Calculated properties

| compound | space group | case | theory | remark | highest phonon wavenumber at q = 0 (without LO–TO splitting) [cm⁻¹] |
|---|---|---|---|---|---|
| tetragonal BaPt2As | I-42d, no. 122 | - | GGA-PBEsol | without LO-TO splitting | 324 |
| tetragonal ZrPd2Au | I4/mmm, no. 139 | - | EAM (force field) | without LO-TO splitting | 196 |
| monoclinic ZrSe2I2 | C2/m, no. 12 | (001) biaxial strain, ε = -1% | r2SCAN+D3(BJ) | without LO-TO splitting | 322 |
| tetragonal Ba2SrRuO6 | I4/m, no. 87 | (001) biaxial strain, ε = -1.5% | r²SCAN | not the ground state; without LO-TO splitting | 748 |
| tetragonal ordered BaSe0.8Te0.2 | I4/m, no. 87 | - | GGA-PBEsol | without LO-TO splitting | 135 |
| CaHOF | R3m | - | vdW-DF3-opt2 | without LO-TO splitting | 3486 |
| cubic AlPO4 | F-43m, no. 216 | fixed AlVO4 cell | r²SCAN | without LO-TO splitting | 958 |
| Ti2PdSb3 | P-4m2 | - | GGA-PBEsol | without LO-TO splitting | 230 |
| L10 NiFe | P4/mmm, no. 123 | - | vdW-DF2 | without LO-TO splitting | 256 |
| tetragonal ordered Ga0.5Al0.5P | P-4m2, no. 115 | external pressure of 4.5 GPa | GGA-PBEsol | without LO-TO splitting | 462 |
| tetragonal Ga3P2As | I-4m2, no. 119 | (001) biaxial strain, ε = -2% | r²SCAN | without LO-TO splitting | 385 |
| rhombohedral Zr2AlC | R-3m, no. 166 | - | GGA-PBEsol | without LO-TO splitting | 581 |
| hexagonal AgCuS | P63/mmc, no. 194 | fixed NaCuS cell | vdW-DF2 | without LO-TO splitting | 153 |
| tetragonal PtNi2Co3 | P4/mmm, no. 123 | fixed PtNi2Al3 cell | GGA-PBEsol | without LO-TO splitting | 205 |
| ZrAgAl | P-6m2 | -0.75% uniaxial strain along [0001] | HSE | without LO-TO splitting | 302 |
| tetragonal ordered Ga0.5Al0.5N | P-4m2, no. 115 | - | GGA-PBEsol | without LO-TO splitting | 767 |
| tetragonal Mg2ScSn | P4/mmm, no. 123 | external pressure of 4 GPa | HISS | without LO-TO splitting | 304 |
| Ba2Cd2O2SeTe | P3m1 | on the lattice of Ba2Zn2O2SeTe | GGA-PBEsol | without LO-TO splitting | 525 |
| orthorhombic Ga3PSb2 | Imm2, no. 44 | - | r²SCAN | without LO-TO splitting | 351 |
| trigonal ZrTiPtSe6 | P3m1, no. 156 | - | r2SCAN+D3(BJ) | without LO-TO splitting | 286 |
| tetragonal BaMg2AgIn | I4mm, no. 107 | - | GGA-PBEsol | without LO-TO splitting | 213 |
| ZnZrNi2 | P4/mmm | - | HSE | without LO-TO splitting | 223 |
| Al3B2P3As2 | R3m | +1.5% biaxial strain in the (0001) plane | HSE | without LO-TO splitting | 758 |
| tetragonal In5N4As | I-4m2, no. 119 | - | PET-OMAD-S (machine-learned potential) | without LO-TO splitting | 524 |
| cubic ordered In0.75Ga0.25 | Pm-3m, no. 221 | - | r²SCAN | without LO-TO splitting | 114 |
| rhombohedral CsFeF6 | R-3m, no. 166 | fixed CsOsF6 cell | WC | without LO-TO splitting | 670 |
| trigonal Hg2ZnSe3 | P3m1, no. 156 | - | CHGNet 0.3.0 (machine-learned potential) | without LO-TO splitting | 164 |
| cubic LiPbSb | F-43m, no. 216 | - | PET-MAD-S 1.6 (machine-learned potential) | without LO-TO splitting | 172 |
| YTlSnI6 | P312 | - | BLYP | without LO-TO splitting | 147 |
| orthorhombic TaTiMo2 | Cmmm, no. 65 | - | PET-OMat-S (machine-learned potential) | without LO-TO splitting | 220 |
| GeSb4Se7 | P-3m1 | +3% shear strain between [1-100] and [0001] | rVV10 | without LO-TO splitting | 194 |
| Y6MoO12 | R-3 | - | PET-MAD-S 1.6 (machine-learned potential) | without LO-TO splitting | 738 |